Within r2SCAN+rVV10, O<sub>i</sub> (q = 0) in ZnIn<sub>2</sub> (space group Fm-3m) (24-atom supercell) (remark: doubtful) is found to have a density of states within about 0.4 eV of the Fermi level of 0.310 states/eV per atom.

A neutral vanadium antisite on the chromium site in VCr<sub>4</sub>Al (space group F-43m) (24-atom supercell) was studied in DFT (r2SCAN), where its density of states within about 0.4 eV of the Fermi level equals 0.591 states/eV per atom.

Nb3Ir (space group Pm-3n) was studied in vdW-DF3-opt2, where its density of states within about 0.4 eV of the Fermi level equals 0.789 states/eV per atom.

Rb<sub>Ba</sub> in BaSi<sub>2</sub> (space group P6/mmm) (1 out of 12) was studied in PBEsol+D3(BJ)+U, where its density of states within about 0.4 eV of the Fermi level equals 0.529 states/eV per atom.